First-principles data

| formula | case | method | remark | result |
|---|---|---|---|---|
| gas-phase reaction SnMe3(OAc) → SnMe3 + OAc | - | CCSD(T)//PBE0-D3(BJ) | not checked against measurements; the program warned about an electronic state | bond dissociation enthalpy at 298 K 410.6 kJ mol⁻¹ |
| interstitial H near the interface of Al2O3 on As-terminated GaAs(001) | 4.4 Å into the amorphous Al2O3 from interface 1, the upper As-terminated (001) face of GaAs against Al2O3, bonded to 1 O at charge +1, bonded to 1 Al at charge -1, Fermi level at the VBM of GaAs, against H2 molecules | HISS | one site in one model; its depth differs with its charge; not checked against measurements | E$_f$ (q = -1) 0.72 eV |